Calculations on GeO6Te2 (P21/c) with r²SCAN yield a largest eigenvalue of κ_lat (r2SCAN, phonon BTE, T = 300 K) of 11.27 W/mK.
With r²SCAN, we obtain for beta-Sr2SiO4 (P21/c) a largest eigenvalue of κ_lat (r2SCAN, phonon BTE, T = 300 K) of 2.28 W/mK.
With r²SCAN, we obtain for Cd2UO5 (C2/c) a largest eigenvalue of κ_lat (r2SCAN, phonon BTE, T = 300 K) of 1.71 W/mK.
With r2SCAN+rVV10, we obtain for Cs2GeSe3 (C2/m) a largest eigenvalue of κ_lat (r2SCAN, phonon BTE, T = 300 K) of 0.65 W/mK.
With r²SCAN, we obtain for NdZnSbO (P4/nmm) (temperature: 300) a largest eigenvalue of κ_lat (r2SCAN, phonon BTE, T = 300 K) of 4.19 W/mK, a κL (avg., isotopically pure, 300 K, r2SCAN-BTE) of 3.48 W/mK, a proportion of heat-carrying phonon scattering due to four-phonon interactions in an r2SCAN BTE calculation at room temperature of 11.4 %, a thermal-conductivity-weighted median phonon mean free path at room temperature from r2SCAN BTE calculations of 12.0 nm, a r2SCAN phonon thermal conductivity in the a direction at room temperature from Boltzmann transport theory of 4.19 W/mK and a κL along b at room temperature (r2SCAN, phonon BTE) of 4.19 W/mK.
Calculations on ordered InSb0.5P0.5 (I-42d) with r2SCAN+rVV10 yield a largest eigenvalue of κ_lat (r2SCAN, phonon BTE, T = 300 K) of 13.57 W/mK.
With r²SCAN, we obtain for CuCd2InS4 (I-42m) a largest eigenvalue of κ_lat (r2SCAN, phonon BTE, T = 300 K) of 8.00 W/mK and a r2SCAN isotope effect P = (κ_pure − κ_nat)/κ_nat on the lattice thermal conductivity at room temperature of 1.4 %.
Calculations on the silver zinc indium telluride AgZn2InTe4 (I-42m) with r2SCAN+rVV10 yield a largest eigenvalue of κ_lat (r2SCAN, phonon BTE, T = 300 K) of 3.79 W/mK.